First-principles data

P substituting for Al at the Σ5 (310)[001] symmetric tilt grain boundary in L12 Al3Sc, one solute atom per 1.06 nm² / DFT (r2SCAN) (remark: not checked against measurements) / Rice-Wang strengthening energy per solute atom (positive = strengthening, negative = embrittling), solute in its most stable site on either fracture surface -0.74 eV / ΔW_sep per unit area with the solute on its preferred fracture surface, at the most stable site -0.11 J/m2 / fracture-surface segregation energy, lowest over the sites of both surfaces, relative to substitutional solute in bulk Al3Sc (negative = attractive) -1.82 eV